DFT results

## La3WO9B (P6_3, hexagonal)
HSE06 with spin-orbit coupling results
direct–fundamental bandgap difference ΔEg in HSE06 with SOC: 0.01 eV
valley splitting at the valence band maximum (HSE06): 0.000 meV

## antifluorite Li2Te
HSE06 with spin-orbit coupling results
direct–fundamental bandgap difference ΔEg in HSE06 with SOC: 0.87 eV
valley splitting at the valence band maximum (HSE06): 0.000 meV

## α-HIO3
HSE06 with spin-orbit coupling results
direct–fundamental bandgap difference ΔEg in HSE06 with SOC: 0.09 eV
valley splitting at the valence band maximum (HSE06): 31 meV

## Bi3La2Te3I9 (Cm, monoclinic)
HSE06 with spin-orbit coupling results
direct–fundamental bandgap difference ΔEg in HSE06 with SOC: 0.03 eV

## WTeBr4 (I4)
HSE06 with spin-orbit coupling results
direct–fundamental bandgap difference ΔEg in HSE06 with SOC: 0.11 eV
valley splitting at the valence band maximum (HSE06): 29 meV

## TlCdAsTe3 (R3m)
HSE06 with spin-orbit coupling results
direct–fundamental bandgap difference ΔEg in HSE06 with SOC: 0.22 eV
valley splitting at the valence band maximum (HSE06): 170 meV

## Bi2Te2S (R3m, rhombohedral)
HSE06 with spin-orbit coupling results
direct–fundamental bandgap difference ΔEg in HSE06 with SOC: 0.02 eV
valley splitting at the valence band maximum (HSE06): 0.000 meV

## beta-HgS (F-43m)
HSE06 with spin-orbit coupling results
direct–fundamental bandgap difference ΔEg in HSE06 with SOC: 0.00 eV
valley splitting at the valence band maximum (HSE06): 0.000 meV

## AuCN (P6mm, hexagonal)
HSE06 with spin-orbit coupling results
direct–fundamental bandgap difference ΔEg in HSE06 with SOC: 0.33 eV
valley splitting at the valence band maximum (HSE06): 0.000 meV

## Tl3SbO3 (R3m)
HSE06 with spin-orbit coupling results
direct–fundamental bandgap difference ΔEg in HSE06 with SOC: 0.79 eV
HSE06 overall share of valence-band-edge spins along a single axis: 46 %
valley splitting at the valence band maximum (HSE06): 0.000 meV

## PbAgSeBr (P3m1, trigonal)
HSE06 with spin-orbit coupling results
direct–fundamental bandgap difference ΔEg in HSE06 with SOC: 0.08 eV
valley splitting at the valence band maximum (HSE06): 0.000 meV

## Bi3KO4Cl2 (Amm2, orthorhombic)
HSE06 with spin-orbit coupling results
direct–fundamental bandgap difference ΔEg in HSE06 with SOC: 0.29 eV
valley splitting at the valence band maximum (HSE06): 44 meV

## Ga2Te5N2H4 (P1, triclinic)
HSE06 with spin-orbit coupling results
direct–fundamental bandgap difference ΔEg in HSE06 with SOC: 0.06 eV
valley splitting at the valence band maximum (HSE06): 163 meV

## Cd2PI (Pmc21)
HSE06 with spin-orbit coupling results
direct–fundamental bandgap difference ΔEg in HSE06 with SOC: 0.00 eV
HSE06 overall share of valence-band-edge spins along a single axis: 98 %
valley splitting at the valence band maximum (HSE06): 0.000 meV

## SnAgSeI (P3m1, trigonal)
HSE06 with spin-orbit coupling results
direct–fundamental bandgap difference ΔEg in HSE06 with SOC: 0.11 eV
valley splitting at the valence band maximum (HSE06): 70 meV